## Cs2KRbPt2C4 (Cm)
r2SCAN results
E_mix (ref. CsRbPtC2 and CsKPtC2, both P3m1): -0.139 meV atom⁻¹